Q: What does r²SCAN+rVV10 give for monoclinic (P21/c) ZrO2 with Y on 12.5% and Ge on 6.25% of cation sites and compensating vacancies on 3.12% of O sites (unstressed, disorder represented by a single Zr26Y4Ge2O62 quasirandom cell)?
A: The average length of bonds to Ge is 1.905 Å.